Simulation summary

C3 Hf4 N1 (Pm-3m), neutral O interstitial, calculated in a cell of 32 atoms
functional: SCAN
N(E) within ~0.4 eV of E<sub>F</sub>: 0.157 states/eV per atom

Hf2 O8 Si1 Sn1 (Cmm2), neutral O vacancy (site 2 of 4), calculated in a cell of 24 atoms
functional: DFT (r2SCAN)
average outward relaxation of the first-neighbor shell around the defect: -0.108 Å
largest host-atom relaxation distance: 0.629 Å

Hf1 O6 Ru1 Sr2 (I4/m), F-for-O substitution (4-fold site), 8.33% F substitution
functional: DFT-LDA
lattice parameter a: 5.584 Å
unit cell dimension c: 7.998 Å
average distance from the impurity site to the 2 nearest atoms: 2.120 Å
relative change in volume per atom: 0.942 %

Ag3 Nb1 S1 Te3 (R3m)
functional: DFT (PBEsol)
bulk modulus B: 27 GPa